First-principles data

CuAl3 [P4/mmm] was studied in PBE, where its shear sound speed (polycrystalline) equals 3.500 km/s and its Debye temperature (elastic) equals 469.8 K.